First-principles data

crystal, method, remark, result
Co(0001) on top of ZrSiO4(101), r2SCAN+rVV10 with HSE06 band edges, -, n-SBH 3.01 eV
ZrRh3/BAs(001) Schottky contact, r2SCAN with HSE06 band edges, this method failed its lab check, n-SBH 1.40 eV; p-SBH 0.36 eV
Pm-3m NdHg(100) on I-42m Cu2ZnSiTe4(001), r2SCAN+rVV10 with HSE06 band edges, this method failed a lab check: a barrier's change between two metals on one substrate; 4f levels left out, n-SBH 0.71 eV; p-SBH 0.17 eV
I4_1/amd YSi2(103) on Ibam SiSe2(100), r2SCAN+rVV10 with HSE06 band edges, this method failed a lab check: a barrier's change between two metals on one substrate, n-SBH 0.44 eV; p-SBH 2.21 eV
Ti5Si3/CdZnTe2(001) Schottky contact, r2SCAN with HSE06 band edges, this method failed a lab check: a barrier's change between two contacts on one III–V crystal; this method failed a lab check: a barrier's change between two nitrides or other such compounds on Si or Ge, n-SBH 0.95 eV; p-SBH 0.52 eV
VSb2/Ge(110) Schottky contact, r2SCAN with HSE06 band edges, this method failed its lab check, n-SBH 0.47 eV; p-SBH 0.19 eV
amorphous Tb0.8Sr0.2O1.4 on 4H-SiC, r2SCAN with hybrid band edges, a learned potential made the glass; this method failed a lab check: barrier for electrons; 4f levels left out, conduction-band offset ΔEc (barrier for electrons) -0.188 eV
Pd2Si/CdS(10-10) Schottky contact, r2SCAN with HSE06 band edges, this method failed a lab check: a barrier's change between two contacts on one III–V crystal; this method failed a lab check: a barrier's change between two nitrides or other such compounds on Si or Ge, n-SBH 0.56 eV; p-SBH 1.60 eV
Mg2Er/Ge(110) Schottky contact, r2SCAN with HSE06 band edges, this method failed its lab check; 4f levels left out, n-SBH 0.66 eV; p-SBH -0.01 eV
Ga0.8Sr0.2O1.4 on top of GaN, r2SCAN with hybrid band edges, a learned potential made the glass; this method failed a lab check: barrier for electrons, conduction-band offset ΔEc (barrier for electrons) 0.726 eV
P2_13 CoSi(110) on P2_1/m TiS3(001), r2SCAN+rVV10 with HSE06 band edges, this method failed a lab check: a barrier's change between two metals on one substrate, n-SBH 0.21 eV; p-SBH 0.87 eV
PtTe contact to monolayer PtS2, r2SCAN+rVV10 with HSE06 band edges, "this method failed a lab check: a barrier's change between two contacts, against spectra", n-SBH 0.86 eV; p-SBH 1.791 eV
Ta2Se/GaN(10-10) Schottky contact, r2SCAN with HSE06 band edges, this method failed its lab check, n-SBH 0.11 eV; p-SBH 3.04 eV
amorphous Ga0.9La0.1O1.5 on 4H-SiC, r2SCAN with hybrid band edges, a learned potential made the glass; this method failed a lab check: barrier for electrons, conduction-band offset ΔEc (barrier for electrons) -0.813 eV
I4/m Hf5Te4(100) on Cmcm Ta3N5(001), r2SCAN+rVV10 with HSE06 band edges, this method failed a lab check: a barrier's change between two metals on one substrate, n-SBH 0.40 eV; p-SBH 1.83 eV
Ni2P on 4H-SiC(0001), r2SCAN with HSE06 band edges, this method failed its lab check, n-SBH 1.56 eV; p-SBH 1.57 eV
P6_3/mmc Ti(10-10) on R-3c ScBO3(10-14), r2SCAN+rVV10 with HSE06 band edges, this method failed a lab check: a barrier's change between two metals on one substrate, n-SBH 1.55 eV; p-SBH 4.77 eV
Fm-3m ZrC(100) on F-43m ZnS(100), r2SCAN+rVV10 with HSE06 band edges, this method failed a lab check: a barrier's change between two metals on one substrate, n-SBH 2.08 eV; p-SBH 1.33 eV
Pm-3n V3Sb(100) on Fd-3m C(100), r2SCAN+rVV10 with HSE06 band edges, this method failed a lab check: a barrier's change between two metals on one substrate, n-SBH 3.62 eV; p-SBH 1.69 eV
Im-3m V(110) on P2_1/c Ba2TiO4(10-1), r2SCAN+rVV10 with HSE06 band edges, this method failed a lab check: a barrier's change between two metals on one substrate, n-SBH 0.95 eV; p-SBH 4.81 eV
Sb(0001) on top of AlF3(11−20), r2SCAN+rVV10 with HSE06 band edges, -, n-SBH 1.93 eV
ZrOs2/AlN(000-1) Schottky contact, r2SCAN with HSE06 band edges, this method failed its lab check, n-SBH 1.89 eV; p-SBH 3.72 eV
VP on AlGaN2(0001), r2SCAN with HSE06 band edges, this method failed its lab check, n-SBH 2.24 eV; p-SBH 1.94 eV
PtAl2 on AlGaAs2(001), r2SCAN with HSE06 band edges, this method failed its lab check, n-SBH 1.20 eV; p-SBH 0.54 eV